We ran G0W0+BSE on cubic perovskite HfPbO$_3$ (remark: doubtful: the result may have an error that comes from the set-up or the analysis) and found that its median photon energy of the optical transitions is 5.348 eV. We ran r²SCAN on SrCu2GeS4 [P3221] and found that its median photon energy of the optical transitions is 5.372 eV. When LiNaFr$_2$Se$_2$ [#115] is calculated with r²SCAN, the median photon energy of the optical transitions is 5.961 eV. We ran r²SCAN on GaAgSO [#1] (P1 configuration, 60% heteroatomic pairs) (remark: doubtful: a label or description may not fit the structure that was computed) and found that its median photon energy of the optical transitions is 6.395 eV and its total-energy difference E − E(ordered I212121) is 5.943 meV per atom. We ran GGA-PBEsol on monoclinic Al$_2$SrO$_4$ (-1.5% equibiaxial strain in (010)) and found that its median photon energy of the optical transitions is 10.66 eV, its ΔE vs. the undeformed cell is 3.114 meV per atom and its average in-plane stress (tensile positive) is -2.255 GPa. When B$_4$BiAsSb$_2$ [#38] (-0.8% equibiaxial strain in (001)) is calculated with GGA-PBEsol, the median photon energy of the optical transitions is 4.572 eV, the ΔE vs. the undeformed cell is 1.654 meV per atom and the average in-plane stress (tensile positive) is -1.783 GPa. When AgBC4N4 [P-43m] (-0.8% biaxial strain in the (001) plane) is calculated with r2SCAN+rVV10, the median photon energy of the optical transitions is 8.269 eV. When SiGe [#115] (+1% equibiaxial strain in (100)) is calculated with r2SCAN-L, the median photon energy of the optical transitions is 3.707 eV, the ΔE vs. the undeformed cell is 2.438 meV per atom and the average in-plane stress (tensile positive) is 1.997 GPa. When As$_4$Se$_2$S$_3$ [#15] is calculated with MGGAC, the median photon energy of the optical transitions is 4.898 eV. When BaGeAs$_2$O$_8$ [#12] (+0.8% equibiaxial strain in (001)) is calculated with GGA-PBEsol, the median photon energy of the optical transitions is 9.406 eV, the ΔE vs. the undeformed cell is 0.750 meV per atom and the average in-plane stress (tensile positive) is 1.379 GPa. When tetragonal NaGaTe2 [P-4m2] is calculated with GGA-PBEsol, the median photon energy of the optical transitions is 3.970 eV. We ran GGA-PBEsol on Mg$_2$PbCl$_6$ [#162] (sheared by +1.12% between the [1$\bar{1}$00] and [11$\bar{2}$0] axes) and found that its median photon energy of the optical transitions is 8.491 eV, its ΔE vs. the undeformed cell is 0.161 meV per atom and its tangential stress is 0.181 GPa. When HgCu$_2$SiSe$_4$ [#31] is calculated with GGA-PBEsol, the median photon energy of the optical transitions is 3.245 eV. We ran AM05 on SnZrHf$_2$O$_8$ [#111] and found that its median photon energy of the optical transitions is 8.375 eV. When Cs2LiRhF6 [Fm-3m] is calculated with GGA-PBEsol, the median photon energy of the optical transitions is 11.57 eV, the shear modulus (VRH average) is 9.49 GPa, the VRH Young's modulus is 26.50 GPa, the single-crystal elastic constant C11 is 42.92 GPa and the single-crystal elastic constant C12 is 42.40 GPa. We ran GGA-PBEsol on PbLa$_2$ZnO$_6$ [#148] and found that its median photon energy of the optical transitions is 6.741 eV.